DFT results

crystal & space group & system & method & result \\
\hline
CaIr2B2 & Fddd, #70 & (010)-oriented surface, 6.9 Å thick film & HSE & calculated band gap Eg 0.00 eV \\
In8Al4P6Sb5As & Cm, #8 & - & GGA-PBEsol & ΔEf -0.16 eV/atom \\